[r2SCAN] Na₄RuN₃ [Cc, monoclinic]: occupation n_4d per Ru atom = 6.0, occupied Ru 4d band center relative to the valence band maximum = -4.30 eV, occupation n_2p per N atom = 4.2, occupied N 2p band center relative to the valence band maximum = -3.13 eV
[r2SCAN] Nb₄AlSnC₂ [P-6m2, hexagonal]: occupation n_4d per Nb atom = 4.2, niobium 4d band centre (filled states only, Fermi level at zero) = -3.23 eV, occupation n_3p per Al atom = 2.1, aluminum 3p band centre (filled states only, Fermi level at zero) = -2.91 eV, occupation n_5s per Sn atom = 1.3, tin 5s band centre (filled states only, Fermi level at zero) = -8.20 eV
[r2SCAN] Mn₆FeRu [Cmmm, orthorhombic]: occupation n_3d per Mn atom = 5.6, manganese 3d band centre (filled states only, Fermi level at zero) = -3.18 eV, occupation n_3d per Fe atom = 6.8, iron 3d band centre (filled states only, Fermi level at zero) = -2.33 eV, occupation n_4d per Ru atom = 7.7, ruthenium 4d band centre (filled states only, Fermi level at zero) = -2.44 eV
[r2SCAN] cerium metal [Cmcm, orthorhombic]: occupation n_5d per Ce atom = 2.6, cerium 5d band centre (filled states only, Fermi level at zero) = -1.25 eV, occupation n_4f per Ce atom = 1.1, cerium 4f band centre (filled states only, Fermi level at zero) = -0.53 eV
[r2SCAN] NiCuAs [P4/nmm]: occupation n_4p per As atom = 3.9, arsenic 4p band centre (filled states only, Fermi level at zero) = -4.56 eV
[r²SCAN+U] Bi₂MgCoO₆ [P2₁/c, monoclinic]: occupation n_6s per Bi atom = 1.7, bismuth 6s band centre (filled states only, Fermi level at zero) = -8.70 eV, occupation n_6p per Bi atom = 1.3, bismuth 6p band centre (filled states only, Fermi level at zero) = -4.35 eV, occupation n_3d per Co atom = 7.1, cobalt 3d band centre (filled states only, Fermi level at zero) = -2.88 eV
[r2SCAN] Ti₁₀FeAs₅ [I422, tetragonal]: occupation n_4p per As atom = 3.9, arsenic 4p band centre (filled states only, Fermi level at zero) = -4.27 eV
[r²SCAN+rVV10] Cs₂TlBi [P2₁/m, monoclinic]: occupation n_5p per Cs atom = 5.9, occupied Cs 5p band center relative to the valence band maximum = -9.82 eV, occupation n_6s per Tl atom = 1.7, occupied Tl 6s band center relative to the valence band maximum = -5.88 eV, occupation n_6p per Tl atom = 1.8, occupation n_6s per Bi atom = 1.7
[r2SCAN] La5ScAg4 [P4/mmm]: occupation n_4d per Ag atom = 9.7, silver 4d band centre (filled states only, Fermi level at zero) = -5.05 eV
[r2SCAN] Ba₅Bi₂O₉(O₂) [C2, monoclinic]: occupation n_2p per O atom = 5.1, occupied O 2p band center relative to the valence band maximum = -2.49 eV
[r²SCAN+rVV10] C₁₈H₁₂B₂O₄ [P2₁2₁2, orthorhombic]: occupation n_2p per O atom = 4.6, occupied O 2p band center relative to the valence band maximum = -5.26 eV
[r2SCAN] Pd₈AlSb₂ [C2/m, monoclinic]: occupation n_5p per Sb atom = 3.2, antimony 5p band centre (filled states only, Fermi level at zero) = -4.47 eV
[r²SCAN+rVV10] AuIn₅Te₈ [P-42m, tetragonal]: occupation n_5d per Au atom = 9.8, occupied Au 5d band center relative to the valence band maximum = -3.40 eV, occupation n_5s per In atom = 1.1, occupied In 5s band center relative to the valence band maximum = -6.26 eV, occupation n_5p per In atom = 1.7, occupation n_5s per Te atom = 1.7
[r²SCAN+rVV10] Ba₂RhBi₆ [P-3m1, trigonal]: occupation n_6p per Bi atom = 3.5, bismuth 6p band centre (filled states only, Fermi level at zero) = -2.70 eV
[r²SCAN+rVV10] C₁₁H₁₆O₂ [P2₁, monoclinic]: occupation n_2p per C atom = 2.9, occupied C 2p band center relative to the valence band maximum = -4.61 eV, occupation n_1s per H atom = 0.7, occupied H 1s band center relative to the valence band maximum = -4.90 eV, occupation n_2p per O atom = 4.6, occupied O 2p band center relative to the valence band maximum = -3.21 eV
[r2SCAN] KLi₂Au₂As₂ [R-3m, rhombohedral]: occupation n_4p per As atom = 4.2, arsenic 4p band centre (filled states only, Fermi level at zero) = -2.42 eV
[r2SCAN] Ag₂ZnAl [P2/m, monoclinic]: occupation n_4d per Ag atom = 9.8, silver 4d band centre (filled states only, Fermi level at zero) = -5.61 eV, occupation n_3d per Zn atom = 10, zinc 3d band centre (filled states only, Fermi level at zero) = -7.90 eV, occupation n_3p per Al atom = 2.8, aluminum 3p band centre (filled states only, Fermi level at zero) = -3.96 eV
[r²SCAN+rVV10] C₂₂H₂₈N₂NiO₁₀ [P-1, triclinic]: occupation n_2p per N atom = 3.5, occupied N 2p band center relative to the valence band maximum = -4.82 eV, occupation n_1s per H atom = 0.6, occupied H 1s band center relative to the valence band maximum = -6.22 eV, occupation n_3d per Ni atom = 8.3, occupied Ni 3d band center relative to the valence band maximum = -1.24 eV
[r²SCAN+rVV10] Sc₄Bi₂SbTe [P2/m, monoclinic]: occupation n_5s per Sb atom = 1.6, antimony 5s band centre (filled states only, Fermi level at zero) = -9.94 eV, occupation n_5p per Sb atom = 4.1, antimony 5p band centre (filled states only, Fermi level at zero) = -3.03 eV, occupation n_5s per Te atom = 1.7, tellurium 5s band centre (filled states only, Fermi level at zero) = -12.74 eV
[r2SCAN] BaZnGaF₇ [P2₁/c, monoclinic]: occupation n_5p per Ba atom = 5.9, occupied Ba 5p band center relative to the valence band maximum = -9.10 eV, occupation n_3d per Zn atom = 10, occupied Zn 3d band center relative to the valence band maximum = -2.57 eV, occupation n_4s per Ga atom = 0.4, occupied Ga 4s band center relative to the valence band maximum = -5.78 eV
[r2SCAN] Pd3AuIn [Cmcm]: occupation n_5p per In atom = 2.0, indium 5p band centre (filled states only, Fermi level at zero) = -3.70 eV
[r²SCAN+rVV10] Cs₂AtBr₇ [I4/mmm, tetragonal]: occupation n_5p per Cs atom = 6.0, occupied Cs 5p band center relative to the valence band maximum = -8.01 eV, occupation n_6p per At atom = 4.0, occupation n_4p per Br atom = 5.3, occupied Br 4p band center relative to the valence band maximum = -2.20 eV
[r2SCAN] Ba₃Zn₂Ge₂ [C2/m, monoclinic]: occupation n_4p per Ge atom = 3.9, germanium 4p band centre (filled states only, Fermi level at zero) = -1.67 eV
[r2SCAN] Sr₃AgGa₃ [C2/m, monoclinic]: occupation n_4d per Ag atom = 9.8, silver 4d band centre (filled states only, Fermi level at zero) = -4.89 eV, occupation n_4s per Ga atom = 1.4, gallium 4s band centre (filled states only, Fermi level at zero) = -5.96 eV, occupation n_4p per Ga atom = 2.8, gallium 4p band centre (filled states only, Fermi level at zero) = -1.53 eV
[r²SCAN+U] nickel(II) metavanadate [P4₂/mnm, tetragonal]: occupation n_3d per Ni atom = 8.1, occupied Ni 3d band center relative to the valence band maximum = -2.77 eV, occupation n_3d per V atom = 2.8, occupied V 3d band center relative to the valence band maximum = -4.07 eV, occupation n_2p per O atom = 4.8, occupied O 2p band center relative to the valence band maximum = -3.18 eV
[r2SCAN] La₈NiAl₂ [C2/m, monoclinic]: occupation n_3p per Al atom = 2.1, aluminum 3p band centre (filled states only, Fermi level at zero) = -1.33 eV
[r2SCAN] MnCuGaAl [Pmmm]: occupation n_4p per Ga atom = 2.6, gallium 4p band centre (filled states only, Fermi level at zero) = -4.10 eV, occupation n_3p per Al atom = 2.4, aluminum 3p band centre (filled states only, Fermi level at zero) = -4.30 eV
[r2SCAN] ZrIrSi [Pnma, orthorhombic]: occupation n_4d per Zr atom = 3.1, zirconium 4d band centre (filled states only, Fermi level at zero) = -2.68 eV, occupation n_5d per Ir atom = 8.0, iridium 5d band centre (filled states only, Fermi level at zero) = -3.58 eV, occupation n_3p per Si atom = 2.9, silicon 3p band centre (filled states only, Fermi level at zero) = -4.10 eV
[r2SCAN] PdPt4Sb [P-1]: occupation n_4d per Pd atom = 9.3, palladium 4d band centre (filled states only, Fermi level at zero) = -2.76 eV, occupation n_5d per Pt atom = 9.1, platinum 5d band centre (filled states only, Fermi level at zero) = -3.18 eV, occupation n_5s per Sb atom = 1.6, antimony 5s band centre (filled states only, Fermi level at zero) = -10.53 eV
[r2SCAN] SrBiCuS₃ [Pnma, orthorhombic]: occupation n_6s per Bi atom = 1.9, occupied Bi 6s band center relative to the valence band maximum = -10.69 eV, occupation n_6p per Bi atom = 2.1, occupation n_3d per Cu atom = 9.8, occupied Cu 3d band center relative to the valence band maximum = -1.73 eV, occupation n_3p per S atom = 5.0
[r2SCAN] ScRhCuSn [F-43m]: occupation n_5s per Sn atom = 1.3, tin 5s band centre (filled states only, Fermi level at zero) = -8.48 eV, occupation n_5p per Sn atom = 3.2, tin 5p band centre (filled states only, Fermi level at zero) = -3.63 eV
[r2SCAN] CuSc₂InS₄ [Cmcm, orthorhombic]: occupation n_3p per S atom = 4.8, occupied S 3p band center relative to the valence band maximum = -3.99 eV